P4Te3Se3 in Cm / HSE / theoretical band gap: 0.70 eV
Sr3Zr4V(AsO4)8 in C2 / r²SCANh / theoretical band gap: 2.54 eV
melilite-type Ba₂Ge₂OS₆Zn / HSE / theoretical band gap: 3.36 eV
ScRh3B in Pm-3m / r²SCAN+rVV10 / theoretical band gap: 0.00 eV
Ca2V3O8 in C2/m / HSE / theoretical band gap: 2.42 eV
B₈P₈PtSi₁₅ in C2 / HSE / theoretical band gap: 0.00 eV
Ag₁₆AsB₈In₇S₃₂ in I4̄ / HSE / theoretical band gap: 1.73 eV
In24MoAs7Te24 in Cm / HSE / theoretical band gap: 0.60 eV